Simulation summary

DFT-PBEsol run on hydroxylated α-cristobalite SiO₂(101) (single silanols, 4.9 OH/nm²), band of the antisymmetric Si-O stretch of O bonded to two Si (one mode per cell) at the reacting site before the step O-SiMe3* + SiH2Cl2 → O-SiH2Cl* + SiMe3Cl (earlier: SiMe3(NMe2) binds at O-H and loses NMe2 as HNMe2), lateral cell size 1.6 nm² finished: average bond length for the stretching mode = 1.637 angstrom